First-principles data

According to r2SCAN+rVV10, RuCp2 adsorbed on fluorinated rutile TiO2(110), with 5.2 terminal F and 5.2 bridging F per nm² (not dissociated, surface concentration 0.87E14 cm-2) (remark: the gap nearly closes, so it's sensitive to the cell and method; the surface is metastable, as it has a lower form) has a Q_Bader(adsorbate), net of 0.52 e, an adsorption-induced vacuum level shift of -2.03 eV and an adsorbate spin magnetic moment from Hirshfeld partitioning (absolute value) of 0.46 μ_B.
According to r2SCAN meta-GGA, a Zn atom (bonded to 5 O; 3.71 Å from the defect) at an O vacancy holding two H (charge 0; as two H on metals; the missing O was bonded to 1 In, 1 Ga and 1 Zn; nearest metals Zn at 1.9 Å, Ga at 1.9 Å, In at 2.3 Å, Zn at 3.4 Å and Zn at 3.5 Å) in amorphous InGaZnO_x (In/Ga/Zn molar ratio 5/1/6) (remark: such values missed their lab check; a learned potential made the glass) has a QCC C_Q for Zn-67 of -14.7 MHz and an electric field gradient asymmetry parameter of 0.70.
At the r2SCAN meta-GGA level, Mo at the Σ5 symmetric tilt grain boundary on the (210) plane with [001] tilt axis in fcc Ir (solute at the Ir site with the most free volume, 1 atom per 0.83 nm²) (remark: this method missed its lab check) shows a segregation energy relative to a substitutional site in bulk Ir (negative = favorable segregation) of 0.26 eV.
According to harmonic transition-state theory on optB88-vdW//rev-vdW-DF2, the surface step AlH₃(N(CH₃)₃)* → AlH₂(N(CH₃)₃)* + H* on the Rh(111) surface (remark: the same calculation in rev-vdW-DF2 missed its lab check on barriers; it probably has a faster way to split) has a 300 °C reverse rate constant per site at unit coverages, log10(k/s⁻¹) of 12.4 and a log10 of the fraction of gas-phase collisions with the surface that lead to reaction at 300 °C of 0.0.
According to harmonic transition-state theory on optB88-vdW//rev-vdW-DF2, CHNH* → CH* + NH* on Al-terminated RuAl(100) (remark: the same calculation in rev-vdW-DF2 missed its lab check on barriers) has a log10 of the forward rate constant in s⁻¹ at 200 °C of 0.6, a log10 of the forward rate constant in s⁻¹ at 300 °C of 2.8, a log10 of the forward rate constant in s⁻¹ at 400 °C of 4.4 and a 300 °C reverse rate constant per site at unit coverages, log10(k/s⁻¹) of 5.6.
According to PBEsol on rescaled r2SCAN geometries, one O atom captured by the Ti monovacancy in tetragonal TiAl (P4/mmm) (remark: not checked against measurements; run without spin, though r2SCAN would give the crystal moments) has a log10 of the vacancy concentration per host atom required to trap 50% of the O at 100 °C of -6.8, a log10 of the vacancy concentration per host atom required to trap 50% of the O at 400 °C of -4.2 and a log10 of the vacancy concentration per host atom required to trap 50% of the O at 800 °C of -2.9.
At the r2SCAN meta-GGA level, an O atom (bonded to 4 In; 2.64 Å from the defect) at an O vacancy holding two H (charge +2; as one H on metal and a hydroxyl; the missing O was bonded to 3 In; nearest metals In at 1.8 Å, In at 2.2 Å, In at 2.3 Å, In at 3.7 Å and In at 3.7 Å) in a-In-Ga-O (cation ratio In:Ga = 3:1) (remark: such values missed their lab check; a learned potential made the glass) shows a NQCC C_Q for ¹⁷O of 2.27 MHz and an electric field gradient asymmetry parameter of 0.86.
At the ωB97X-D3(BJ) level, the product complex of the vapor-phase ligand redistribution SiHCl₃ + Al(C₂H₅)₃ → SiCl₃CH₂CH₃ + AlH(C₂H₅)₂ (spin multiplicity 1) shows a S_rel (298 K, 1 bar, separated reactants as zero) of -175.2 J/(mol K), a chlorine–aluminum interatomic distance for the additional bond joining the reactants of 2.65 angstrom, a Mayer bond order for the additional inter-reactant Cl-Al bond of 0.25 and a net Hirshfeld charge on the first reactant moiety of 0.05 e.